DFT results

Q: What does r2SCAN+rVV10 give for NbRu(101) [P4/mmm] on top of PbF₄(001) [I4/mmm]?
A: The shortest distance across is 1.98 Å and the interface dipole is -3.84 eV.

Q: What does r2SCAN+rVV10 give for Pt(111) [Fm-3m] on top of GaPO₄(10-10) [P3₁21], fit 3?
A: The shortest distance across is 2.04 Å and the interface dipole is -1.53 eV.

Task: estimate the r2SCAN+rVV10 result for Pm-3m RuAl(111) on P-3m1 HfS2(0001).
Answer: shortest distance across 2.17 Å and interface dipole -0.517 eV

Task: estimate the r2SCAN+rVV10 result for PtSi(101) [Pnma] on top of LaSeF(0001) [P6₃/mmc].
Answer: shortest distance across 2.47 Å and interface dipole 0.185 eV

Q: What does r2SCAN+rVV10 give for CuTe(001) [Pmmn] on top of HfO₂(111) [P2₁/c]?
A: The shortest distance across is 3.21 Å and the interface dipole is -0.546 eV.

Task: estimate the r2SCAN+rVV10 result for TiSi(110) [Pnma] on top of AgAlTe₂(110) [I-42d].
Answer: shortest distance across 2.50 Å and interface dipole -0.510 eV

Task: estimate the r2SCAN+rVV10 result for Ti(10-11) [P6₃/mmc] on top of BiOCl(001) [P4/nmm].
Answer: shortest distance across 2.44 Å and interface dipole -2.78 eV

Q: What does r2SCAN+rVV10 give for Ti(0001) [P6₃/mmc] on top of CdZnTe₂(100) [P-4m2] [zincblende (110)], fit 2?
A: The shortest distance across is 2.62 Å and the interface dipole is 0.446 eV.

Q: What does r2SCAN+rVV10 give for Mg(0001) [P6₃/mmc] on top of SrZn₂P₂(0001) [P-3m1]?
A: The shortest distance across is 2.68 Å and the interface dipole is -0.537 eV.

Task: estimate the r2SCAN+rVV10 result for PtGe₂(010) [Pnnm] on top of SnWO₄(010) [Pnna].
Answer: shortest distance across 1.89 Å and interface dipole 0.917 eV

Task: estimate the r2SCAN+rVV10 result for ZrRu(110) [Pm-3m] on top of Gd₂O₃(110) [Ia-3].
Answer: shortest distance across 2.11 Å and interface dipole 2.65 eV

Q: What does r2SCAN+rVV10 give for Pm-3m HfIr3(100) on Fm-3m BaS(100)?
A: The shortest distance across is 2.52 Å and the interface dipole is 2.97 eV.

Task: estimate the r2SCAN+rVV10 result for YMg(100) [Pm-3m] on top of RuP₂(101) [Pnnm].
Answer: shortest distance across 2.62 Å and interface dipole -2.01 eV

Q: What does r2SCAN+rVV10 give for Mo₅Si₃(101) [I4/mcm] on top of GeTe(11-20) [R3m]?
A: The shortest distance across is 2.53 Å and the interface dipole is -0.571 eV.

Task: estimate the r2SCAN+rVV10 result for I4mm BaSrTi2O6(100) [perovskite (110)] on P63/m Si3N4(10-10).
Answer: shortest distance across 1.60 Å

Q: What does r2SCAN+rVV10 give for TiSi₂(111) [Fddd] on top of HfO₂(11-1) [P2₁/c]?
A: The shortest distance across is 1.68 Å and the interface dipole is 0.981 eV.

Task: estimate the r2SCAN+rVV10 result for C2/m CuAl(11-2) on P63/mmc Sc2O2S(0001).
Answer: shortest distance across 1.82 Å and interface dipole 1.12 eV

Task: estimate the r2SCAN+rVV10 result for Cmc21 SrBi2Ta2O9(100) on R-3c LaAlO3(01-12).
Answer: shortest distance across 2.12 Å

Q: What does r2SCAN+rVV10 give for RbO(011) [Immm] on top of Si(100) [Fd-3m], fit 2?
A: The shortest distance across is 3.49 Å and the interface dipole is -2.96 eV.

Q: What does r2SCAN+rVV10 give for ZrN(100) [Fm-3m] on top of MgPSe₃(0001) [R-3]?
A: The shortest distance across is 2.78 Å and the interface dipole is -2.18 eV.

Task: estimate the r2SCAN+rVV10 result for Pm-3m RuAl(100) on P63/mmc MgMoN2(10-12).
Answer: shortest distance across 2.01 Å and interface dipole -0.106 eV

Task: estimate the r2SCAN+rVV10 result for NiTe₂(0001) [P-3m1] on top of ZnCN₂(110) [I-42d].
Answer: shortest distance across 2.85 Å and interface dipole -0.850 eV

Task: estimate the r2SCAN+rVV10 result for NbRh₃(110) [Pm-3m] on top of La₂Zr₂O₇(110) [Fd-3m].
Answer: shortest distance across 2.02 Å and interface dipole 1.35 eV

Q: What does r2SCAN+rVV10 give for Ti₅Si₄(100) [P4₁2₁2] on top of Y₂SiO₅(10-1) [C2/c]?
A: The shortest distance across is 1.98 Å and the interface dipole is 1.20 eV.

Q: What does r2SCAN+rVV10 give for P21/m ZrTe3(001) on P63/mmc BaAgP(11-20), fit 2?
A: The shortest distance across is 2.64 Å and the interface dipole is 1.51 eV.

Task: estimate the r2SCAN+rVV10 result for SiC(110) [F-43m] on top of Y₃Al₅O₁₂(110) [Ia-3d].
Answer: shortest distance across 1.61 Å

Task: estimate the r2SCAN+rVV10 result for NiSi(111) [Pnma] on top of GaSb(100) [F-43m].
Answer: shortest distance across 2.37 Å and interface dipole 0.256 eV

Q: What does r2SCAN+rVV10 give for ScAs(100) [Fm-3m] on top of RuS₂(100) [Pa-3]?
A: The shortest distance across is 2.50 Å and the interface dipole is -0.371 eV.

Q: What does r2SCAN+rVV10 give for RhTe(10-10) [P6₃/mmc] on top of Ni₃S₂(01-12) [R32]?
A: The shortest distance across is 2.60 Å and the contact potential is 0.360 eV.

Q: What does r2SCAN+rVV10 give for P-6m2 MoP(10-11) on Cmcm InPO4(001)?
A: The shortest distance across is 2.01 Å.

Task: estimate the r2SCAN+rVV10 result for PtGe(101) [Pnma] on top of MnTe(0001) [P6₃/mmc].
Answer: shortest distance across 2.57 Å and interface dipole -0.0249 eV

Q: What does r2SCAN+rVV10 give for TbHg(110) [Pm-3m] on top of CdZnTe₂(100) [P-4m2] [zincblende (110)]?
A: The shortest distance across is 2.76 Å and the interface dipole is -0.485 eV.